{"compound": "non-crystalline InGaZnO₄ formed by cooling at 270 kelvin per picosecond", "system": "O atom (bonded to 2 In, 1 Ga and 1 Zn at 1.81 to 2.45 Å), pristine, quenched model 5", "method": "LAK on r²SCAN geometries", "remark": "such values missed their lab check; a learned potential made the glass", "C_Q(¹⁷O) [MHz]": 2.24}